Calculated properties

Q: What does r²SCAN+rVV10 give for the reaction [C6H4N3]* + MoO2Cl2 → Cl* + [C6H4N3]MoO2Cl* at a full inhibitor layer of benzotriazole (bound by benzotriazole → C6H4N3* + ½ H2; 5.0 per nm²), less one molecule per cell, on clean TiN(100) (lateral cell area: 1.78 nm²) (remark: an unconfirmed saddle)?
A: The transition-state Bader charge of the reacting Ti atom is 1.97 e, the transition-state Bader charge of the reacting N atom is -0.27 e, the transition-state Bader charge of the reacting Mo atom is 1.94 e and the transition-state Bader charge of the reacting Cl atom is -0.61 e.